| Crystal | Space group | System | Method | Remark | Result |
|---|---|---|---|---|---|
| YClBr2 | C2/m | +2.25% biaxial strain in (001), no Poisson relaxation | HSE06+D3 | - | calculated band gap 5.44 eV |
| Ba2CrNbO6 (barium chromium niobium oxide) | Fm-3m | - | DFT (r2SCAN) | not the ground state | net moment 0.30 μB per atom |